| Compound | Symmetry | System | Functional | Remark | Result |
|---|---|---|---|---|---|
| Ga2Rh3Y | P6/mmm, No. 191 | - | r²SCAN | doubtful | electronic density of states near the Fermi level (within about 0.2 eV) 0.550 states/eV per atom |
| AlB2PAs2 | Imm2 | +2.4% uniaxial strain along [010] | r²SCAN | - | a 3.517 Å; b lattice parameter 10.81 Å; unit-cell edge length c 5.055 Å; calculated density 3.965 g/cm3; average nearest-neighbor distance 2.094 Å; minimum first-shell coordination distance d_min of Al 2.307 Å |
| Ga3InSb4 | I-42m, No. 121 | - | GGA-PBEsol | - | formation energy from the elements -0.10 eV atom⁻¹ |
| CaAuZn2Sn | I4mm | - | HSE12s | without LO-TO splitting | maximum zone-center phonon frequency (no LO-TO splitting) 167 1/cm |
| ZnCsSbCl6 | P312, No. 149 | - | r²SCAN+D3(BJ) | - | computed band gap 3.71 eV |
| PdPtNi2V2 | Pmm2, No. 25 | under biaxial strain of -1% in the (100) plane | GGA-PBEsol | without LO-TO splitting | maximum zone-center phonon frequency (no LO-TO splitting) 285 1/cm |
| Li2SrSiTe4 | I222, No. 23 | - | LDA | doubtful: it includes the strain energy of another functional's geometry | formation energy from the elements -0.83 eV atom⁻¹ |
| Sr6Si2N | Fm-3m, No. 225 | - | PET-OMAD-S (machine-learned potential) | - | longitudinal sound velocity vl (polycrystalline) 4.239 km s⁻¹; transverse elastic wave velocity in the polycrystal 2.700 km s⁻¹; Debye temperature (elastic) 286.4 K |
| HgCu2BrCl2I | P1, No. 1 | under biaxial strain of -0.8% in the (001) plane | GFN1-xTB (tight binding) | without LO-TO splitting | maximum zone-center phonon frequency (no LO-TO splitting) 245 1/cm |
| SnCsTeS2 | P1, No. 1 | - | MS-B86bl | - | computed band gap 1.52 eV |
| InBiSe2 | R3m | - | r²SCAN | - | a 4.188 Å; unit-cell edge length c 23.95 Å; calculated density 6.596 g/cm3; average nearest-neighbor distance 2.954 Å |
| HfPd2Ge2 | I4/mmm, No. 139 | - | r²SCAN | - | formation energy from the elements -0.46 eV atom⁻¹ |